First-principles data

TaNb₁₄W [Cmmm, no. 65] by r2SCAN meta-GGA -> reflectance (450 nm) 57 %, reflectance (550 nm) 54 %, reflectance (633 nm) 55 %, reflectance (650 nm) 55 %
Sc₄MgCo [F4̄3m, no. 216] by r2SCAN meta-GGA -> site moments (Co) -0.40 μB